DFT results

Calculations on a neutral Hf vacancy (V_Hf) in monoclinic Hf2NbO8Ti (C2/m, #12) (36-site supercell) with LDA yield a mean outward relaxation of the nearest neighbours around the defect of 0.127 Å and a largest host-atom relaxation distance of 0.209 Å.

With LDA, we obtain for a neutral C vacancy (V_C) in rhombohedral ordered Ta0.5Nb0.5C (R-3m, #166) (28-site supercell) a mean outward relaxation of the nearest neighbours around the defect of 0.097 Å and a largest host-atom relaxation distance of 0.102 Å.

With rev-vdW-DF2, we obtain for a neutral Te vacancy (next to 3 Mo) in TaMoTe4 (P-6m2) (24-atom cell) a mean outward relaxation of the nearest neighbours around the defect of -0.049 Å and a largest host-atom relaxation distance of 0.093 Å.

With PBE+D3(BJ), we obtain for neutral antisite Pt on the Ti sublattice (Pt_Ti) in trigonal HfPtSe6Ti (P3m1, #156) (36-site supercell) a mean outward relaxation of the nearest neighbours around the defect of -0.013 Å and a largest host-atom relaxation distance of 0.244 Å.

With rev-vdW-DF2, we obtain for neutral antisite S on the Pt sublattice (S_Pt) (next to 3 S and 3 Se) in trigonal ordered PtSSe0.5Te0.5 (P3m1, #156) (24-site supercell) a mean outward relaxation of the nearest neighbours around the defect of 0.131 Å and a largest host-atom relaxation distance of 0.176 Å.

With PBEsol, we obtain for a neutral Sn vacancy (V_Sn) in rhombohedral zinc tin trioxide (R32, #155) (40-site supercell) a mean outward relaxation of the nearest neighbours around the defect of 0.163 Å and a largest host-atom relaxation distance of 0.319 Å.

Calculations on a neutral Nb-on-Mo antisite in NbMoCN (P3m1) (36-atom cell) with PBE yield a mean outward relaxation of the nearest neighbours around the defect of 0.016 Å and a largest host-atom relaxation distance of 0.029 Å.

With LDA, we obtain for neutral antisite In on the Ga sublattice (In_Ga) in trigonal ordered In0.5Ga0.5N (P3m1, #156) (36-site supercell) a mean outward relaxation of the nearest neighbours around the defect of 0.156 Å and a largest host-atom relaxation distance of 0.158 Å.

With PBEsol, we obtain for a neutral Cu vacancy (V_Cu) in orthorhombic Al8Cu4Y (Immm, #71) (26-site supercell) a mean outward relaxation of the nearest neighbours around the defect of -0.036 Å and a largest host-atom relaxation distance of 0.078 Å.

With PBE, we obtain for a neutral Ge vacancy (V_Ge) in trigonal GeSi11 (P3m1, #156) (48-site supercell) a mean outward relaxation of the nearest neighbours around the defect of -0.121 Å and a largest host-atom relaxation distance of 0.226 Å.

With r²SCAN, we obtain for a neutral Si vacancy (V_Si) (site 3 of 7) in monoclinic ordered TaWGe0.5Si3.5 (Cm, #8) (36-site supercell) a mean outward relaxation of the nearest neighbours around the defect of 0.002 Å and a largest host-atom relaxation distance of 0.102 Å.

With r²SCAN, we obtain for neutral antisite N on the P sublattice (N_P) in cubic Al4N3P (P-43m, #215) (64-site supercell) a mean outward relaxation of the nearest neighbours around the defect of -0.270 Å and a largest host-atom relaxation distance of 0.270 Å.